tetragonal CFeTh in P42/mmc, (101)-oriented surface / r²SCAN (remark: on (101), N next to Fe, H to Fe and Th) / final-state energy for NH3 dissociation onto adjacent sites (r2SCAN): -1.83 eV
rock salt NTi, (100)-oriented surface / r²SCAN (remark: on (100), N next to Ti, H to N) / final-state energy for NH3 dissociation onto adjacent sites (r2SCAN): 0.21 eV
tetragonal Cu2Ge2Sm in I4/mmm, (103)-oriented surface / r²SCAN (remark: on (103), N next to Cu and Sm, H to Ge and Sm) / final-state energy for NH3 dissociation onto adjacent sites (r2SCAN): -0.31 eV
cubic AlCo2V in Fm-3m, (110)-oriented surface / r²SCAN (remark: on (110), next to Co and V) / final-state energy for NH3 dissociation onto adjacent sites (r2SCAN): -1.52 eV